Simulation summary

Lu3Si (#221) by r²SCAN -> density of states within about 0.4 eV of the Fermi level 1.003 states/eV per atom